First-principles data

formula & system & theory & remark & adsorption energy (negative if bound) [eV] \\
\hline
iPrOH adsorbed on Si(110), with one H on each top Si atom & molecular adsorption, coverage 0.80 nm⁻² & rev-vdW-DF2//r²SCAN+rVV10 & not checked against measurements & -0.28 \\